Simulation summary

r²SCAN run on Ag7AuP8N16(100) [P-4] (remark: may be polar) finished: surface energy = 1.27 J/m2
r²SCAN run on SrZrSe3 [Pnma], (101) surface finished: ionization energy = 5.58 eV
r²SCAN+rVV10 run on Sr3PtSe2 [Cmcm] finished: density = 5.85 g/cm³, energy above competing phases = 49 meV/atom, cohesive energy = 4.70 eV/atom, states at Fermi level = 0.08 per eV per atom
r²SCAN run on NaLi6Pb8Cl24(100) [C2] finished: ionization energy = 7.21 eV
HSE run on BaB2S [P4/mmm] finished: theoretical band gap = 0.89 eV
r²SCAN+rVV10 run on Ba2Ir [P-3m1] finished: density = 6.10 g/cm³, cohesive energy = 4.10 eV/atom, states at Fermi level = 0.739 per eV per atom
HSE run on In2Te2S [Imm2] finished: theoretical band gap = 1.82 eV
r²SCAN+rVV10 run on CsLa2SbTe2 [P-3m1] finished: shear modulus = 20 GPa, Young's modulus = 49 GPa
r²SCAN, averaged at 300 K, over all directions run on ZnBeS2 [Pmc21] finished: mean hole mass = 0.77 mₑ
r²SCAN run on HfFeSn [F-43m] finished: largest atomic moment = 2.04 μB, magnetisation = 0.35 T, size of the spin polarisation at Fermi level = 28 %
r²SCAN+rVV10 run on thallium tungstate(111) [P212121] finished: surface energy = 0.36 J/m2
r²SCAN+U run on Zn2VF6(201) [P42/mnm] finished: surface energy = 0.74 J/m2